DFT (r2SCAN) run on tetrarooseveltite (bismuth orthoarsenate) finished: shear modulus = 43 GPa, Young's modulus = 117 GPa
the bands' velocities (r2SCAN, with PBEsol's spin-orbit correction) run on PaPd₁₂In₃ (space group No. 123) finished: plasma energy in r2SCAN, with any correction for spin-orbit coupling = 3.10 eV